DFT results

| Formula | Symmetry | Theory | Density of electronic states at ε_F [per eV per atom] |
|---|---|---|---|
| K5Bi2F12 | #12 | r2SCAN | 0.21 |
| Sc6Ge2SiS3 | C2/m | r2SCAN | 0.22 |
| Mg14CrZn | #38 | r2SCAN | 0.32 |
| Sc3Pt2Ga3 | #189 | r2SCAN | 0.52 |